DFT results

Compound; Case; Theory; Remark; Result
He–Cr pair (neutral atoms, isolated); state: lowest found, energy reference: free atoms; scalar-relativistic Hartree-Fock; not checked against measurements; "E_int at R = 2 Å 0.517 eV; E_int at R = 2.2 Å 0.353 eV; E_int at R = 2.4 Å 0.246 eV; E_int at R = 2.6 Å 0.171 eV; E_int at R = 2.8 Å 0.118 eV"
one Ti atom on a free-standing octahedral (1T) ZrS2 monolayer missing one S atom from its upper face; adsorption geometry, approach from the underside; r2SCAN+rVV10; this method missed its lab check; height relative to the layer mid-plane (negative below) -2.03 Å
SiO2 on (1-100) 4H-SiC; "Si atom (bonded to 4 O at 1.61 to 1.62 Å; 4.6 Å into the amorphous SiO2 from the interface) in a stack"; HSE06 ΔSCF; "atoms' shifts narrowly missed their lab check; one small model of the interface; the frozen core made Si's shifts 12% too large in test molecules; includes this model's interface dipole"; E_B − ⟨E_B⟩ for Si 2p (average taken inside the 4H-SiC) 2.48 eV
amorphous InGaZnO4 of low density (4.75 g/cm³); Zn atom (bonded to 4 O at 1.94 to 2.11 Å), defect-free, quenched sample 6; LAK on r2SCAN geometries; "such values missed their lab check; a learned potential made the glass; the sign means little, as η is near 1"; ⁶⁷Zn quadrupole coupling constant (C_Q) -21.8 MHz
otherwise H-covered Si(001)-2×1; reaction PH2C(CH3)3(g) → PHC(CH3)3* + H* (dissociative adsorption) at the two atoms of one dimer (bare Si and bare Si), 2.36 nm² cell; r2SCAN+rVV10; this method missed its lab check on barriers; "activation barrier relative to the adsorbed state 0.59 eV; apparent barrier referenced to separated reactants -1.04 eV; reverse barrier 1.59 eV"
gas-phase electron-impact dissociative ionization e + IrH(CO)2 → Ir(CO)2⁺ + H + 2e; -; r2SCAN-D4//ωB97X-D3(BJ); "not checked against measurements; a ground state's spin is unsure"; minimum energy thermochemically required for the reaction at 0 K 11.41 eV
2×1-reconstructed Si(001), otherwise H-terminated; "reaction SiH3CH3(g) → SiH2CH3* + H* (dissociative adsorption; SiH2CH3 goes to the Ge atom and H to the Si atom) at the two atoms of one dimer (bare Si and bare Ge), cell cross-section 2.36 nm² parallel to the surface"; transition-state theory on RPBE//r2SCAN+rVV10; r2SCAN+rVV10 missed its lab check on barriers; "common logarithm of the barrier-crossing frequency per free site, in s⁻¹, from the gas at 1 Torr and 400 °C -1.9; common logarithm of the barrier-crossing frequency per free site, in s⁻¹, from the gas at 1 Torr and 600 °C -1.0; common logarithm of the barrier-crossing frequency per free site, in s⁻¹, from the gas at 1 Torr and 800 °C -0.4; common logarithm of the barrier-crossing frequency per free site, in s⁻¹, from the gas at 1 Torr and 1000 °C 0.0"
an O vacancy near the interface of amorphous Al2O3 on bixbyite In2O3(001); 4.7 Å into the bixbyite In2O3 from interface 1, total charge 0, reaction: the O vacancy + H2 → 2 H on its cations; HSE06; "one path at one site in one model; an end point may not be fully relaxed; not checked against measurements"; reverse barrier 1.40 eV
bare molybdenum(110); "MoCl5 adsorbed on a full inhibitor layer of 1,3-dimethylimidazol-2-ylidene (bound by IMe → C5H7N2* + ½ H2; 2.6 per nm²), less one molecule per cell,, cell footprint 1.54 nm²"; optB88-vdW//r2SCAN+rVV10; not checked against measurements; molecular adsorption energy (negative if bound) -5.15 eV
nitrogen occupying one sulfur site in a single layer of 2H-WS2 in vacuum with both in-plane lattice constants expanded by 4%; -; rev-vdW-DF2; such values missed their lab check; "(+/0) level relative to the valence band maximum -0.15 eV; donor ionization energy (+/0) 1.16 eV; Fermi-level position of the +1/0 charge-state transition, with the vacuum level as zero -5.89 eV; acceptor ionization energy (0/−) 0.67 eV; (0/−) level's depth below the conduction band minimum 0.33 eV; Fermi-level position of the 0/-1 charge-state transition, with the vacuum level as zero -5.06 eV"
Si dangling bond (three Si back bonds) near the interface of HfO2/SiO2/Si(001); 0.6 Å into the Si from interface 4, the lower (001) face of Si against SiO2, total charge 0, reaction: Si• + HF → Si-F + H; HSE06; "one path at one site in one model; the released atom ends up bonded, not free; not checked against measurements"; reverse barrier 1.30 eV
Lu–Pt pair (neutral atoms, isolated); lowest state identified, spin-unrestricted SCF; scalar-relativistic r2SCAN; spin-contaminated, so the true ground state's may differ; number of excess majority-spin electrons at a distance of 0.6 Å 1